First-principles data

r2SCAN meta-GGA run on monoclinic ordered SnTe0.25S0.75 [Pm] finished: bulk modulus = 24 GPa